1. ordered Ta0.5Nb0.5ON (No. 12): DFT-r2SCAN cell volume per atom 14 Å³/atom